DB_In (back bonds to 2 As + 1 O) near the HfO₂/InAs interface on the In-terminated (001) face of InAs, 0.3 Å into the InAs from interface 1, the upper cation-terminated (001) face of InAs against HfO2, total charge +1, reaction: In-H + H on an anion → bare In + H2 by HISS (remark: one path at one site in one model; the atom ends bonded to another, not bare; an end point may not be fully relaxed; not checked against measurements) → energy of the final state relative to the neutral dangling bond alone, H2 in the gas and a hole at the valence edge of InAs -1.08 eV